DFT results

O atom adsorbed on Ru(0001) at an O precoverage of 11.8 nm⁻², 1.02 nm² surface supercell | r2SCAN+rVV10//rev-vdW-DF2 (remark: the same calculation in rev-vdW-DF2 missed its lab check on clean surfaces) | formation energy w.r.t. H2O(g) + H2(g) 0.52 eV | change in adsorption energy relative to the clean surface (positive = weaker binding) 1.24 eV
COOH* on Cl-precovered Mo(110), 8.9 Cl nm⁻², 1.12 nm² surface supercell | RPBE//rev-vdW-DF2 (remark: the same calculation in rev-vdW-DF2 missed its lab check on clean surfaces; the layer rearranges into a higher form than its reference, and a lower one may exist) | formation energy referenced to gas-phase H2O, CH4 and H2 3.53 eV | change in adsorption energy relative to the clean surface (positive = weaker binding) 1.99 eV
fluorine-on-oxygen substitutional defect in InGaZnO4 (amorphous), O site, original bond lengths 1.96 Å (Zn), 2.03 Å (In), 2.08 Å (In), Fermi energy at the CBM, relative to ½F2 and ½O2 | HSE06 (relaxed in HSE06) (remark: a learned potential made the glass; not checked against measurements; one site in one model) | charged-state formation energy (q = +1) -0.67 eV